DFT (PBEsol) predicts that an isolated Co adatom on Cu(111) covered with 0.25 ML of Cl (remark: not checked against measurements; the added element's arrangement is assumed) has an activation energy for adatom hopping along the easiest direction of 0.222 eV.

r2SCAN+rVV10 predicts that one Pt atom adsorbed on the Ag(111) slab with an applied equibiaxial tensile strain of 3% (remark: not checked against measurements) has an activation energy for adatom hopping along the easiest direction of 0.061 eV.

RPBE gives a single Ni adatom on Au(111) (remark: the same calculation in r2SCAN+rVV10 missed its lab check on barriers) an activation energy for adatom hopping along the easiest direction of 0.111 eV and an adatom–substrate atom exchange barrier of 0.505 eV.

r2SCAN+rVV10 predicts that a single Pt adatom on graphene under 1.5% of biaxial tension (remark: this method missed its lab check on barriers) has an activation energy for adatom hopping along the easiest direction of 0.176 eV.

RPBE predicts that a single Al adatom on Al(111) with 25% of the surface-layer atoms replaced by Ag (remark: not checked against measurements; the added element's arrangement is assumed) has an activation energy for adatom hopping along the easiest direction of 0.254 eV and an adatom–substrate atom exchange barrier of 0.314 eV.

r2SCAN+rVV10 gives one Al atom adsorbed on the W(110) slab with an applied equibiaxial tensile strain of 3% (remark: not checked against measurements) an activation energy for adatom hopping along the easiest direction of 0.622 eV.

HSE06//r2SCAN+rVV10 predicts that one adsorbed germanium atom on a dimerized Si(100)-(2×1) surface whose dimer atoms each carry a single chlorine atom (remark: the same calculation in r2SCAN+rVV10 missed its lab check on barriers; the adatom is metastable, as it's lower once it enters or rearranges the surface; it may sink or react before it hops; may depend on the cell and k-mesh) has an activation energy for adatom hopping along the easiest direction of 1.021 eV.